DFT (PBEsol) gives ZrNbPd12Sb2 [I4/mmm] a mean density of states in a window of roughly ±0.4 eV centred on E_F of 0.494 states/eV per atom, an arithmetic mean of the Voigt and Reuss shear moduli of 68.37 GPa, a Young's modulus E in the Hill approximation of 183.0 GPa, a highest phonon frequency at q = 0 for the cell used in the calculation of 201.7 cm-1, a ΔE_mix vs. P4/mmm ZrPd6Sb and P4/mmm NbPd6Sb of -1.007 meV per atom and a Poisson's ratio (Voigt–Reuss–Hill average) of 0.339. r²SCAN+SOC gives Zr3MoC2N2(010) [Cm] (6.4 Å thick film) a mean density of states in a window of roughly ±0.2 eV centred on E_F of 0.391 states/eV per atom. r²SCAN+D3(BJ) predicts that substitutional As on the Sb site (As_Sb) (next to 3 Se and 3 Te) in Sb2Se2Te [R3m] (site fraction 1/14) has an a-axis lattice constant of 4.098 Å, an average nearest-neighbor distance at the 6-coordinate dopant site of 2.932 Å and an atomic volume change ΔΩ/Ω_0 of -0.781 %. DFT (PBEsol) predicts that CsTeSe3(001) [P2_1/c] (13.1 Å thick film) has a surface energy of 0.16 J/m2.